DFT results

compound	space group	system	functional	remark	result
overall reaction RuF5(g) + (5/2) CH3CH(CH3)OH(g) = Ru(s) + (5/2) CH3C(CH3)O(g) + 5 HF(g)	-	-	ωB97M-V with measured sublimation enthalpies	this method missed its lab check	reaction enthalpy at 298 K -4.30 eV
*Ir(CH2CHCH2)(CO)3 + *O → *Ir(CH2CHCH2)(CO)2 + *CO2 on Ir(111)	-	-	harmonic transition-state theory on r2SCAN+rVV10//rev-vdW-DF2	the same calculation in rev-vdW-DF2 missed its lab check on barriers; a lower path, on which other bonds change too, may exist; only an estimate, as no saddle converged; further bonds break past the saddle	log10 of the backward rate constant in s⁻¹ (300 °C, per site at unit coverages) 1.2
the reaction RhF6(g) + 5/2 SiH2Cl2(g) → RhSi(s) + 3/2 SiF4(g) + 5 HCl(g)	-	-	rev-vdW-DF2	this method missed its lab check, putting depositions too far uphill	electronic reaction energy -12.84 eV; reaction free energy with each gas at 1 bar (200 °C) -14.57 eV; reaction free energy with each gas at 1 bar (300 °C) -14.92 eV; reaction free energy with each gas at 1 bar (400 °C) -15.26 eV
amorphous Ga-Zn oxide (Ga:Zn = 1:5)	-	O atom (bonded to 4 Zn; 2.81 Å from the defect) at an O vacancy (charge 0; the missing O was bonded to 2 Ga and 1 Zn; nearest metals Ga at 1.4 Å, Ga at 1.6 Å, Zn at 1.7 Å, Zn at 3.3 Å and Zn at 3.4 Å)	LAK on r2SCAN geometries	such values missed their lab check; a learned potential made the glass	quadrupole coupling C_Q of ¹⁷O 1.56 MHz
perovskite modification of SrHfO3	-	(110) film at -2% biaxial strain, space group Pnma	PBEsol	not checked against measurements	strain energy relative to the stress-free cell 44.5 meV per formula unit; mean in-plane stress (positive if tensile) -6.0 GPa
incorporated water (one molecule, as H2O or two hydroxyls) in amorphous In-Ga-Zn-O with [In]:[Ga]:[Zn] = 3:1:1	-	at a site beside a void where it rests at charge 0 as two hydroxyls, with O bonded to Zn at 2.04 Å, Zn at 2.08 Å, Zn at 2.12 Å, and O bonded to Ga at 2.10 Å, In at 2.12 Å, Zn at 2.12 Å, Fermi level at the conduction band minimum, against water vapour	DD-PBE0	a learned potential made the glass; not checked against measurements, and a related check on crystals missed; without dispersion; one site in one model	formation energy (charge 0) -0.82 eV
gaseous AlCl(PH3)	-	name: chloro(phosphine)aluminium	ωB97X-D3(BJ)	-	Al-Cl distance 2.179 Å; Al-P distance 3.103 Å; Cl-Al-P angle 76 degrees
bond-breaking step NH3* → NH2* + hydrogen adatom on molybdenum (110) with a preadsorbed (CH3)3CN density of 2.9 nm⁻²	-	1.75 nm² cell	optB88-vdW//rev-vdW-DF2	not checked against measurements	reaction energy (each species adsorbed separately) -0.99 eV
the gas-phase dissociative electron attachment e⁻ + SiH2Et → SiH2 + C2H5⁻	-	-	r2SCAN-D4//ωB97X-D3(BJ)	not checked against measurements	thermochemical threshold energy at 0 K 3.15 eV
amorphous phase of In-Ga-Zn-O with 1:3:2 cation stoichiometry	-	Ga atom (bonded to 4 O; 3.62 Å from the defect) at interstitial H (charge +1; as a hydroxyl; nearest metals Ga at 2.5 Å, Ga at 2.6 Å, In at 2.9 Å, In at 3.3 Å and Zn at 3.5 Å)	LAK on r2SCAN geometries	such values missed their lab check; a learned potential made the glass	quadrupole coupling C_Q of ⁷¹Ga -14.9 MHz
dipolar dissociation (DD) channel e⁻ + La(SiH3)Cl2 → Cl⁻ + [La(SiH3)Cl]⁺ + e⁻ (gas phase)	-	-	r2SCAN-D4//ωB97X-D3(BJ)	not checked against measurements	thermochemical threshold energy at 0 K 7.47 eV
dissociative electron attachment to gas-phase La(SiH3)Cl2 forming SiH3⁻ and LaCl2	-	-	r2SCAN-D4//ωB97X-D3(BJ)	not checked against measurements	thermochemical threshold energy at 0 K 0.92 eV
gaseous Co(OH)2	-	name: dihydroxocobalt	ωB97M-V//ωB97X-D3(BJ)	not checked against measurements	vertical ionization energy 9.87 eV; adiabatic ionization energy 9.49 eV; vertical electron affinity 1.03 eV; adiabatic electron affinity 1.29 eV; anion vertical detachment energy 1.51 eV
MnO + O channel of gas-phase MnO2 dissociation	-	-	PBE0-D3(BJ)//ωB97X-D3(BJ)	not checked against measurements	bond dissociation energy at 0 K 3.85 eV
one W atom on free-standing monolayer 1H-TaS2 with one S vacancy in the upper face	-	-	rev-vdW-DF2	not checked against measurements; from below, a trap on the path costs more to leave	barrier to pass through the sheet from where it lands (from above) 1.92 eV; barrier to pass through the sheet from where it lands (from below) 1.51 eV
amorphous phase of In-Ga-Zn-O with 1:1:2 cation stoichiometry	-	mean spectrum of 8 random O atoms, defect-free, quenched sample 2, 1 eV broadening, energy scale calibrated to ZnO's measured peak	r2SCAN with a full core hole	such values missed their lab check; a learned potential made the glass	onset of the O K-edge absorption (where the cross-section reaches 0.25 Mb) 531.91 eV; centroid of the O K-edge absorption (over 528 to 548 eV) 538.48 eV; peak energy of the O K-edge absorption (the only peak) 534.4 eV
Ir-adsorbed IrSi(011) (Si termination, axis order b < a < c)	-	1.57 nm² cell	r2SCAN+rVV10//rev-vdW-DF2	not checked against measurements	mean formation energy per adsorbate (0.6 per nm², against Ir(s)) 1.33 eV; mean formation energy per adsorbate (17.8 per nm², against Ir(s)) 0.53 eV; mean formation energy per adsorbate (19.1 per nm², against Ir(s)) 0.55 eV
low-density amorphous InGaZnO4 (4.75 g/cm³)	-	O atom (neighbours Ga at 1.79 Å (which has 3 O), Zn at 1.87 Å (3 O), In at 2.18 Å (5 O); 3.29 Å from the defect) at an O vacancy (charge +1; the missing O was bonded to 2 In and 1 Ga; nearest metals In at 1.6 Å, Ga at 1.9 Å, Zn at 2.5 Å, In at 2.8 Å and Ga at 3.0 Å)	LAK on r2SCAN geometries	not checked against measurements; a learned potential made the glass; this form is never the stable one in HSE06	isotropic ¹⁷O hyperfine coupling -26.5 MHz; principal ¹⁷O hyperfine value (smallest in size) -15.1 MHz; principal ¹⁷O hyperfine value (middle in size) -15.6 MHz; principal ¹⁷O hyperfine value (largest in size) -48.8 MHz
gas-phase dissociation Zr(OEt)3⁻ → Zr(OEt)2⁻ + OEt	-	-	ωB97M-V//ωB97X-D3(BJ)	not checked against measurements; a structure keeps a stray imaginary mode	dissociation energy at 0 K 4.71 eV
SiO2(101) (α-cristobalite, OSiMe3: 2.4 nm⁻², OH: 2.4 nm⁻²)	-	O atom (in C2H4O2; bonded to C, and to Si of the surface; accepting an H bond from O) of reacted acetic acid (turned into C3H7O2 (with CH3 from the slab, on Si)), coverage 0.61 per nm²	r2SCAN ΔSCF on r2SCAN+rVV10 geometries	its lab check passed, but had no case like this; one of several forms of this termination; other products may be lower	core-level O 1s binding energy (from the vacuum level of the adsorbate-free surface, calibrated to one measured line) 536.88 eV; core-level O 1s binding-energy shift (relative to the substrate's own line) -0.39 eV; initial-state part of the O 1s shift (relative to the substrate's own line) -0.09 eV; final-state (screening) part of the O 1s shift (relative to the substrate's own line) -0.30 eV
interstitial H near the interface of amorphous HfO2 on amorphous InGaZnO4	-	1.0 Å into the amorphous InGaZnO4 from interface 1, bonded to 1 O at charge +1, bonded to 1 In + 1 Zn at charge -1	r2SCAN	one site in one model; shallow levels aren't counted	stable charge across the gap of amorphous InGaZnO4 1 e
CH3CH(CH)NC(CH3)NCH(CH3)CH3* → CH3CH(CH3)NC(CH3)N* + CH3CHCH* on Al/Co-terminated CoAl(110)	-	-	rev-vdW-DF2	the program warned about an electronic state	C-N distance in the transition state (breaking bond) 2.12 Å; magnitude of the transition state's imaginary frequency (rigid slab) 328 cm-1; net Bader charge on the adsorbate in the transition state -2.20 e; zero-point correction to the forward barrier -0.13 eV
aqueous half-reaction [RuO3(OH)(H2O)] + H⁺ + e⁻ ⇌ [RuO(OH)4]	-	-	LC-ωPBE-D3(BJ)/SMD//B3LYP-D4 with no outer waters	the same calculation in ωB97M-V/SMD missed its lab check; the method's mean absolute error on like measurements is 0.44 V	standard reduction potential vs SHE 1.99 V
adsorbate-free CoSi2(111) cut to expose an intact Si-Co-Si sandwich layer	-	Al atom (in C2H5Al; bonded to C, and to 3 Si and 3 Co of the surface) of reacted AlEt3 (split into C2H5Al (on Co and Si) and 2 × C2H5 (on Si)), coverage 0.91 per nm²	r2SCAN on r2SCAN+rVV10 geometries	other products may be lower	Bader charge of Al (ground state) 2.05 e; Bader charge of Al (with the core hole, counting its charge) 0.83 e; adsorbate's gain of Bader electrons with the core hole (which overstates the charge transfer) 2.05
gas-phase reaction ReCp(CO)2(PEt3) → ReCp(CO)(PEt3) + CO	-	-	a collision-limit estimate on ωB97M-V//PBE0-D3(BJ)	not checked against measurements	log10 of an upper bound on the high-pressure rate constant in s⁻¹ (200 °C) -12.7; log10 of an upper bound on the high-pressure rate constant in s⁻¹ (300 °C) -7.3; log10 of an upper bound on the high-pressure rate constant in s⁻¹ (400 °C) -3.5
Ta2Si	I4/mcm	interstitial nitrogen (N_i)	r2SCAN	-	relaxation volume (192-site supercell) 8.6 Å³; distance from the defect atom to the nearest Ta atom 1.97 Å; Bader charge of the N defect atom -1.62 e
the gas-phase reaction Ti(NMe2)3(acac) → Ti(NMe2)3 + acac	-	acac: acetylacetonato	r2SCAN-D4//PBE0-D3(BJ)	not checked against measurements	bond dissociation enthalpy at 298 K 437.9 kJ/mol
Ge-I	-	substitutional zinc impurity (Zn_Ge)	DD-RSH-CAM	-	distance from the Zn atom to its nearest neighbour, Ge (charge 0) 2.38 Å; displacement of the Zn atom from the lattice site (charge 0) 0.03 Å; distance from the Zn atom to its nearest neighbour, Ge (charge -1) 2.38 Å; displacement of the Zn atom from the lattice site (charge -1) 0.04 Å; distance from the Zn atom to its nearest neighbour, Ge (charge -2) 2.38 Å; displacement of the Zn atom from the lattice site (charge -2) 0.05 Å
4H-SiC	P63mc	vacancy of C next to a vacancy of C, on the hexagonal site of C and the quasi-cubic site of C, net spin 0 μB at charge +2 and 1 μB at charge +1	DD-r2SCAN	such values missed their lab check	vertical emission energy if radiative (electron capture at charge +2) 1.57 eV; vertical photoionization energy (electron release from charge +1) 2.68 eV; vertical emission energy if radiative (hole capture at charge +1) 0.82 eV; vertical photoionization energy (hole release from charge +2) 1.93 eV
gaseous SiHBrI⁺	-	cation of: bromoiodosilyl radical	ωB97M-V//ωB97X-D3(BJ)	-	ground-state spin multiplicity 1
gaseous SeMe(vinyl)	-	name: methyl(vinyl)selenium	ωB97X-D3(BJ)	-	shortest Se-C distance (center to ligand) 1.886 Å; longest Se-C distance (center to ligand) 1.932 Å; C-Se-C angle 99 degrees
a 3-atom Co cluster on bare TaC(100)	-	lowest form found, unreacted with the surface	r2SCAN+rVV10	this method missed its lab check; its magnetic state differs between methods	binding energy per atom against isolated adatoms (positive if bound) 0.77 eV; energy to detach one atom as an isolated adatom 1.05 eV; binding energy per atom against free atoms (positive if bound) 3.75 eV